DFT results

At the HSE level, Sc3S4 (I4/mmm) (+1.6% biaxial strain in the (100) plane) shows an electronic DOS in a window of about ±0.2 eV centered on the Fermi energy of 0.226 states/eV per atom, a strain energy of 6.770 meV atom⁻¹ and an average of the two in-plane principal stresses (tension taken as positive) of 3.292 GPa.

At the HSE level, hexagonal Pd3Zn (P-6m2) (in the unit cell of Cu3Zn) shows an electronic DOS in a window of about ±0.2 eV centered on the Fermi energy of 0.478 states/eV per atom and a Fermi-surface average of v_F of 6.488 10⁵ m/s.

According to GGA-PBEsol, tetragonal SrCuIn2Ge (I4mm) (in the unit cell of SrAuIn2Ge) has an electronic DOS in a window of about ±0.2 eV centered on the Fermi energy of 0.242 states/eV per atom, a ħω_p (directional average) of 4.257 eV, a Drude plasma frequency for light polarized in the basal plane of 4.883 eV, a c-axis Drude plasma frequency of 2.584 eV, a direction-averaged ρλ of 24.48 10⁻¹⁶ Ω m² and a resistivity–mean free path product in the basal plane of 18.89 10⁻¹⁶ Ω m².

According to LDA (VWN), tetragonal Ti3RuAg4 (P4/mmm) (in the unit cell of Ti3RuPd4) has an electronic DOS in a window of about ±0.2 eV centered on the Fermi energy of 0.801 states/eV per atom, a degree of spin polarisation around E_F of -1.51 % and a maximum atom-resolved spin moment of 0.281 μ_B.